Computed values

Au2PbP2 (space group Cmcm), neutral P vacancy, 30-atom cell, from the pure elements by PBE+D3(BJ) (remark: doubtful: it includes the strain energy of another functional's geometry) => formation enthalpy 2.61 eV
MgCdZnTe3 (space group #156), neutral V(Te) center (next to 1 Cd and 3 Zn), pure-element reservoirs, 24-atom supercell by DFT (PBE) => formation enthalpy 2.53 eV
W4Se7Te (space group #8), neutral Se(W) center (site 4 of 4), pure-element reservoirs, 24-atom supercell by PBE+D3(BJ) => formation enthalpy 3.98 eV
rhombohedral BiAlO3 (space group R3c), neutral O vacancy, 40-atom cell, from the pure elements by DFT-LDA (remark: doubtful: it includes the strain energy of another functional's geometry) => formation enthalpy 5.02 eV
Ge2Si3 (space group #8), neutral V(Si) center (site 3 of 6), Si-rich limit, 30-atom supercell by PET-OMat-S (machine-learned potential) => formation enthalpy 3.30 eV
Zr4Al2CN (space group P-3m1), neutral Zr-on-Al antisite, 32-atom cell, from the pure elements by DFT (PBEsol) => formation enthalpy 1.17 eV
W2SeTe3 (space group #156), neutral Te(Se) center, pure-element reservoirs, 24-atom supercell by rev-vdW-DF2 => formation enthalpy 0.63 eV
K2PdH4 (space group #139), neutral V(H) center (2-fold site), pure-element reservoirs, 35-atom supercell by PET-OMat-S (machine-learned potential) => formation enthalpy 0.09 eV
HfNbCN (space group #160), neutral B(i) center, pure-element reservoirs, 28-atom supercell by MACE-MPA-0 (machine-learned potential) => formation enthalpy 2.73 eV
In2Al3N5 (space group #166), neutral V(N) center (site 1 of 3), pure-element reservoirs, 40-atom supercell by r2SCAN+D4 (remark: doubtful: it includes the strain energy of another functional's geometry) => formation enthalpy 3.74 eV
Ga2CS (space group R3m), neutral Ga vacancy (3-fold site), 28-atom cell, from the pure elements by rVV10 (remark: doubtful: it includes the strain energy of another functional's geometry) => formation enthalpy 4.66 eV
MoSiC2 (space group #186), neutral V(Mo) center, pure-element reservoirs, 32-atom supercell by DFT (PBEsol) (remark: doubtful: it includes the strain energy of another functional's geometry) => formation enthalpy 2.70 eV